Simulation summary

crystal; system; theory; remark; energy of the adsorbed products relative to the separated reactants [eV]; reaction energy from the separated reactants to the separated products [eV]; by-product desorption energy [eV]
Si(100)-(2×1) with two Cl per dimer, one on each dimer atom; reaction Cl* + Hf(MeCp)2Me(OMe) → Me* + Hf(MeCp)2Cl(OMe) (Hf(MeCp)2Me(OMe) = methoxo(methyl)bis(methylcyclopentadienyl)hafnium), 1.18 nm² cell; r2SCAN+rVV10; not checked against measurements; -1.82; -1.29; 0.53